Computed values

* a-HfO2 with OH coverage of 6.7 nm⁻², C atom (in C12H33HfN4; bonded to 2 H, N and C; C-N 1.45 Å, C-C 1.52 Å; one of 3 alike) of reacted Hf(NEtMe)4 (turned into C12H33HfN4 (with H from the slab, on O)), adsorbed at an areal density of 0.42/nm²: HSE06 ΔSCF on r2SCAN+rVV10 geometries (remark: not checked against measurements; one small patch, and a learned potential made the glass; other products may be lower) core-level C 1s binding-energy shift (relative to C bonded to 2 H, N and C in gaseous Hf(NEtMe)4) -0.90 eV
* a-Ta2O5 with OH coverage of 4.7 nm⁻², surface O atom (bonded to 2 Ta; accepting an H bond from N; 1.9 Å below the adsorbate-free surface's top heavy atom) beside reacted Hf(NMe2)4 (turned into C8H26HfN4 (with H2 from the slab, on O)), adsorbed at an areal density of 0.79/nm²: r2SCAN on r2SCAN+rVV10 geometries (remark: one small patch, and a learned potential made the glass; the surface is metastable, as it has a lower form; other products may be lower) Bader charge of O (ground state) -1.19 e, Bader charge of O (with the core hole, counting its charge) -0.73 e
* amorphous Si:H at 10 at.% H concentration (cell composition H12Si108), reaction Si-Si + HCl → Si-Cl + H-Si of one molecule with one Si-Si bond, at one 2.29 Å bond picked as typical, with the attacked Si bonded to 1 H and 3 Si, and the leaving Si to 4 Si at angles of 103°, 113° and 123° to the bond, at the transition state: r2SCAN+rVV10 (remark: a learned potential made the glass; the attacked bond doesn't fully break) imaginary wavenumber with the rest of the glass held still 629 cm-1, distance from the attacked Si to the leaving Si 2.41 Å, distance from the attacked Si to the molecule's Cl 2.74 Å, distance from the molecule's Cl to the transferred H 1.66 Å, distance from the leaving Si to the transferred H 1.78 Å
* alpha-cristobalite SiO2 (101) surface, single silanol coverage 4.9 /nm², reaction O-La(iPrCp)2* + O3 → O-La(iPrCp)(iPrCpO3)* (oxidant's insertion; following O-H* + La(iPrCp)3 → O-La(iPrCp)2* + iPrCpH; the grafted La is bonded to two O and two OH of the surface), periodic surface cell, 1.63 nm²: transition-state theory on RPBE//r2SCAN+rVV10 (remark: not checked against measurements; a barrierless path may exist; a higher saddle may lie on the way; an electron probably moves on adsorption; one determinant describes ozone poorly; the reference surface relaxed to a lower form; the surface has already gained unpaired spins) log10 of the rate constant of crossing the barrier in s⁻¹ (from the adsorbed state, 100 °C) -0.3, log10 of the rate constant of crossing the barrier in s⁻¹ (from the adsorbed state, 200 °C) 2.3, log10 of the rate constant of crossing the barrier in s⁻¹ (from the adsorbed state, 300 °C) 4.0, log10 of the rate constant of crossing the barrier in s⁻¹ (from the adsorbed state, 400 °C) 5.1
* amorphous InGaZnO4 of low density (4.75 g/cm³), Zn atom (neighbours O at 1.83, 1.85 and 2.40 Å; nearest metal In at 2.80 Å; 2.42 Å from the defect) at an O vacancy holding one H (charge 0; as H on metal; the missing O was bonded to 2 In and 1 Zn; nearest metals In at 1.6 Å, Zn at 2.4 Å, In at 2.4 Å, Ga at 3.0 Å and In at 3.7 Å): HSE06 on r2SCAN geometries (remark: not checked against measurements; a learned potential made the glass; it may ionize in a larger cell; the isotropic part lacks core polarization; this form is never the stable one in HSE06) isotropic ⁶⁷Zn hyperfine coupling 125 MHz, principal ⁶⁷Zn hyperfine value (smallest in size) 112 MHz, principal ⁶⁷Zn hyperfine value (middle in size) 119 MHz, principal ⁶⁷Zn hyperfine value (largest in size) 142 MHz
* reaction HCOOH* + Br* → HCOO* + HBr* on Mo(321) precovered with 6.3 Br per nm², cell cross-section 1.11 nm^2: optB88-vdW//rev-vdW-DF2 (remark: not checked against measurements) reaction energy (each species adsorbed separately) 0.84 eV
* amorphous oxide of Ga and Zn in the atomic ratio 1:2, Zn atom (bonded to 5 O; to 4 O without the defect; 3.94 Å from the defect) at an O vacancy (charge +2; the missing O was bonded to 1 Ga and 2 Zn; nearest metals Zn at 2.4 Å, Ga at 2.4 Å, Zn at 3.0 Å, Zn at 3.2 Å and Zn at 3.5 Å): HSE06 on r2SCAN geometries (remark: such values missed their lab check; a learned potential made the glass) quadrupole coupling C_Q of ⁶⁷Zn 25.6 MHz
* bare α-Al2O3(1-102), ordered monolayer of the amine C6H7N (R-NH2 → RNH2*, R = phenyl), 4.11 molecules per nm², 2 per cell: optB88-vdW on rev-vdW-DF2 geometries (remark: this kind of calculation missed its lab check; such changes were mostly too negative) change in work function on coating (the step in the vacuum level, with no band bending) -1.78 eV
* RhCl(CO)2* + B* -> Rh(CO)2* + BCl* on Rh (111): harmonic transition-state theory on RPBE//rev-vdW-DF2 (remark: a ligand is bound by another atom than usual) log10 of the backward rate constant in s⁻¹ (300 °C, per site at unit coverages) 4.9
* CH3NC(CH3)N(a) → CH3NC(CH2)N(a) + H(a) on the Al-terminated (100) face of NiAl: r2SCAN+rVV10//rev-vdW-DF2 (remark: the same calculation in rev-vdW-DF2 missed its lab check) activation barrier from the adsorbed reactant 1.25 eV
* gallium antimonide-I, Te incorporated on the Sb sublattice (TeSb), charge +1, atom: Sb with 4 Ga at 2.64 to 2.67 Å, 4.3 Å from the defect: r2SCAN ΔSCF (remark: such values missed their lab check, which had only other elements; one k-point can split like atoms by about 0.3 eV) core-level Sb 3d binding-energy shift (relative to the perfect crystal) 0.22 eV, initial-state part of the Sb 3d shift (relative to the perfect crystal) 0.22 eV, final-state (screening) part of the Sb 3d shift (relative to the perfect crystal) 0.00 eV
* Ir(111) (clean surface), N atom (bonded to 2 C and Zr; one of 2 alike) of intact adsorbed Zr(NEtMe)4, adsorbed at an areal density of 0.63/nm²: RPBE ΔSCF on r2SCAN+rVV10 geometries (remark: its lab check passed, but had no case like this) core-level N 1s binding energy (from the Fermi level, calibrated to one measured line) 397.37 eV
* unpassivated germanium (100) in the p(2×2) tilted-dimer structure, Cl atom (bonded to Ge of the surface) of reacted Si2Cl6 (split into Cl5Si2 (on Ge) and Cl (on Ge)), adsorbed at an areal density of 0.78/nm²: r2SCAN+rVV10 (remark: other products may be lower) bond length Cl-Ge (to the surface) 2.20 Å, height above the adsorbate-free surface's top heavy atom 1.5 Å
* the gas-phase protolysis WOF4 + CH3CH(CH3)OH → WO(CH3CH(CH3)O)F3 + HF: PW6B95-D3(BJ)//ωB97X-D3(BJ) (remark: the same calculation in ωB97M-V missed its lab check on transition metals' reaction enthalpies) reaction enthalpy at 298 K -7.8 kJ/mol
* In-Ga-Zn oxide (amorphous, 2:1:3 metal atomic ratio), O atom (bonded to 1 In and 2 Zn; 2.86 Å from the defect) at an O vacancy (charge 0; the missing O was bonded to 1 In, 1 Ga and 2 Zn; nearest metals Zn at 1.6 Å, Zn at 1.6 Å, In at 2.0 Å, Ga at 2.3 Å and Zn at 3.3 Å): LAK on r2SCAN geometries (remark: such values missed their lab check; a learned potential made the glass) quadrupole coupling C_Q of ¹⁷O 3.81 MHz
* gaseous SeMe(NEt2), name: (diethylamido)(methyl)selenium: binary-encounter-Bethe (BEB) theory on G0W0 levels//ωB97X-D3(BJ) (remark: not checked against measurements) electron-impact ionization rate coefficient (Maxwellian electrons, kT = 2 eV) 9e-16 m³/s, electron-impact ionization rate coefficient (Maxwellian electrons, kT = 3 eV) 6e-15 m³/s, electron-impact ionization rate coefficient (Maxwellian electrons, kT = 5 eV) 3.4e-14 m³/s, electron-impact ionization rate coefficient (Maxwellian electrons, kT = 10 eV) 1.7e-13 m³/s
* reaction 5 MoH2Cp2(g) + 3/2 Si2Cl6(g) + 29/2 H2(g) → Mo5Si3(s) + 5 CpH(g) + 25/2 C2H4(g) + 9 HCl(g): optB88-vdW//rev-vdW-DF2 (remark: this method missed its lab check, putting depositions too far uphill) electronic reaction energy 4.28 eV, reaction free energy with each gas at 1 bar (200 °C) -0.39 eV, reaction free energy with each gas at 1 bar (300 °C) -1.73 eV, reaction free energy with each gas at 1 bar (400 °C) -2.99 eV
* C (space group Fd-3m), Rh on C's site, net spin 1 μB at charge 0 and 0 μB at charge -1: DFT-r2SCAN (remark: the spin is unsure; this method missed its lab check) transition level above valence band (0/-1) 3.77 eV, transition level below conduction band (0/-1) 0.59 eV
* gaseous Ti(tBu)(OMe)3⁻, doublet, anion of: (tert-butyl)trimethoxotitanium: ωB97X-D3(BJ) zero-point energy 6.587 eV
* wurtzite aluminum nitride (space group P6_3mc, hexagonal), Cr incorporated on the Al sublattice (CrAl), q = -1, S = 2, approx. C3v: r2SCAN on HSE06 geometries net spin on all the Al atoms 0.19 electrons, net spin on all the Cr atoms 3.52 electrons, net spin on all the N atoms 0.29 electrons
* bixbyite In2O3 (space group Ia-3), Mg on In's site next to a vacancy of In, on the In site with 6 O neighbours at a mean 2.18 Å and the In site with 6 O neighbours at a mean 2.19 Å, net spin 3 μB at charge +1 and 2 μB at charge 0: DD-r2SCAN (remark: the same atoms are lower as another defect; such values missed their lab check) relaxation energy (charge +1, from the geometry of charge 0) 0.96 eV, Huang Rhys factor (charge +1, from the geometry of charge 0) 31, effective phonon energy (charge +1, along the +1/0 configuration coordinate) 27 meV, relaxation energy (charge 0, from the geometry of charge +1) 1.16 eV, Huang Rhys factor (charge 0, from the geometry of charge +1) 34, effective phonon energy (charge 0, along the +1/0 configuration coordinate) 30 meV
* HfZrO4 (HZO) (space group Pc, monoclinic), Ta–Y defect pair (TaHf–YZr), polar orthorhombic phase, Hf and Zr in alternate (001) planes, charge -1, spin 1/2, about C1 symmetry, nucleus: Ta with 7 O at 1.95 to 2.29 Å, part of the defect and with the most spin: PBEsol on HSE06 geometries (remark: transition-metal guests' couplings missed their lab check; much of the isotropic part may be the PAW potential's error; the PAW potential made test molecules' isotropic parts too large; the orbital term is left out, and may be large; the isotropic part lacks core polarization) isotropic ¹⁸¹Ta hyperfine coupling a -235 MHz
* amorphous Ga-Zn oxide (Ga:Zn = 1:1), Ga atom (bonded to 4 O; 3.40 Å from the defect) at an O vacancy with one H 2.2 Å away (charge -1; as H on metal; the missing O was bonded to 1 Ga and 3 Zn; the metals nearest to the vacant site are Ga at 1.5 Å, Zn at 1.7 Å, Zn at 1.8 Å, Zn at 2.0 Å and Ga at 3.3 Å): LAK on r2SCAN geometries (remark: such values missed their lab check; a learned potential made the glass; metals trap two of the electrons) quadrupole coupling C_Q of ⁷¹Ga -18.1 MHz
* short-circuited Mo(110)/HfO2(001)/Mo(110) capacitor with a polar Pca2_1 film, 8 cation planes thick, bcc Mo strained to fit the film, abrupt single-domain model, polarization counted from cubic fluorite, with 1/2 O removed for each outermost cation at its top interface, polarized away from the top interface: r2SCAN+rVV10 (remark: not checked against measurements) shift of the top interface's electron barrier from the stoichiometric interface's -0.23 eV